First-principles data

| compound | symmetry | system | method | result |
|---|---|---|---|---|
| Mg₃Ti₄(PO₄)₆ | P-1 | - | r2SCAN+U | formation energy -2.90 eV per atom |
| FeGe₂O₄ | P4₁22 | - | r2SCAN+U | magnetisation 0.56 T |
| Y2Au3In | Fmmm | - | DFT (r2SCAN) | mean Bader basin volume (Y) 15.7 Å³; mean Bader basin volume (Au) 26.3 Å³; mean Bader basin volume (In) 22.3 Å³ |
| SrPtCuAs₂ | P4/nmm | - | DFT (r2SCAN) | states at the Fermi level 0.25 per eV per atom |
| Pr₅Ga₃ | I4/mcm | - | DFT (r2SCAN) | formation energy -0.51 eV per atom |
| SrNiO₃ | Pm-3m | - | r2SCAN+U | interband ε2 (0.5 eV) 28; interband ε2 (0.75 eV) 14; interband ε2 (1 eV) 13; interband ε2 (1.25 eV) 10; interband ε2 (1.5 eV) 7.0; interband ε2 (2 eV) 4.4 |
| Ta₃B₂As | P6₃/mmc | - | DFT (r2SCAN) | states at Fermi level with spin-orbit coupling 0.18 per eV per atom |
| Rb₂ZrSeS₂ | Cmcm | - | hybrid DFT (HSE06) | calculated band gap 2.39 eV |
| HgTaSe2 | P-6m2 | - | r2SCAN+rVV10 | volume 25.2 Å³ per atom |
| Mg₂Ni₃Rh | P6₃/mmc | - | DFT (r2SCAN) | nearest neighbours (Ni–Ni) 2.32 Å; nearest neighbours (Ni–Rh) 2.49 Å; nearest neighbours (Mg–Rh) 2.81 Å |
| K₃YBi₂Te₆ | C2/m | - | r2SCAN+rVV10 | calculated least direct gap 2.23 eV; calculated band gap with spin-orbit coupling 1.30 eV |
| Pt₂B | P2₁/c | - | DFT (r2SCAN) | mean interband ε2 from 800 to 2500 nm 33 |
| YZn₂Ge₂ | Cmcm | - | DFT (r2SCAN) | interband ε2 (3 eV) 18; interband ε2 (5 eV) 7.6 |
| Sr₃Cu₂O₄Cl₂ | I4/mmm | - | DFT (r2SCAN) | nearest neighbours (Cu–O) 1.97 Å; nearest neighbours (Sr–O) 2.58 Å; nearest neighbours (Cu–Cl) 2.90 Å |
| MgPd14Ag | Amm2 | - | DFT (r2SCAN) | formation energy -0.11 eV per atom |
| In₉SnTe₆ | I4/m | 119Sn Mössbauer spectrum | r2SCAN+rVV10 | isomer shift against CaSnO3 or SnO2 (Sn) 3.44 mm/s; quadrupole splitting (Sn) 0.48 mm/s; field gradient Vzz (Sn) -5.83 ×10²¹ V/m²; field gradient's asymmetry (Sn) 0.00 |
| ZrSnBi | P4/nmm | - | r2SCAN+rVV10 | field gradient Vzz (Bi) 18.3 ×10²¹ V/m²; field gradient's asymmetry (Bi) 0.00; quadrupole coupling size (Bi) 187 MHz; highest NQR line (Bi) 31.2 MHz |
| Zr₂Ru₃Sb₂ | R3m | - | r2SCAN shifted to the HSE06 gap | refractive index at 589 nm (across c) 5.52; refractive index at 589 nm (along c) 5.50 |
| Rb₃LiMn₂Br₈ | P-3m1 | - | r2SCAN+U+rVV10 | electron density of states mass 0.53 m_e; effective density of conduction states at 300 K 9.6e+18 per cm³; distance to the next conduction band of its spin 0.24 eV; hole mass 1.8 m_e; hole density of states mass 3.6 m_e; effective density of valence states at 300 K 1.7e+20 per cm³ |
| CeCrZrO₆ | P4₂nm | - | r2SCAN+U | electrons per atom (filled shells, Ce 5d) 1.4; band centre from the valence band top (filled shells, Ce 5d) -3.34 eV; electrons per atom (filled shells, Ce 4f) 0.9; band centre from the valence band top (filled shells, Ce 4f) -1.59 eV; electrons per atom (filled shells, Cr 3d) 3.9; band centre from the valence band top (filled shells, Cr 3d) -2.88 eV |
| La₂Au₄Zn₃Ge | P-4m2 | - | DFT (r2SCAN) | mean Bader charge (La) 1.67 e; mean Bader charge (Au) -1.04 e; mean Bader charge (Zn) 0.27 e; mean Bader charge (Ge) 0.00 e |
| C28H22Cl4O4 | P-1 | - | r2SCAN+rVV10 | electrons per atom (filled shells, Cl 3p) 5.1; band centre from the valence band top (filled shells, Cl 3p) -3.86 eV |
| Fe₄Co₅ | I4/mmm | - | r2SCAN with spin–orbit coupling | magnetic anisotropy constant 0.49 MJ/m³; magnetic anisotropy energy 0.035 meV per magnetic atom; magnetic anisotropy field 0.52 T; magnetic hardness parameter 0.33; bound on the energy product 772 kJ/m³; spin magnetisation 2.38 T |
| B2 TiPt | Pm-3m | - | DFT (r2SCAN) | colour CIELAB (L*) 64; colour CIELAB (a*) 12; colour CIELAB (b*) 0.00; colour CIELAB (C*) 12 |